Computed values

| formula | space group | functional | remark | ΔE_mix vs. Immm LiC and Immm NaC [meV atom⁻¹] |
|---|---|---|---|---|
| ordered Na₀.₇₅Li₀.₂₅C | Pmm2 | MACE-MPA-0+D3(BJ) (machine-learned potential) | doubtful: the cell and its end members may not have kept one structure | 40.71 |
| ordered Na₀.₂₅Li₀.₇₅C | Pmm2 | GGA-PBE | - | 42.04 |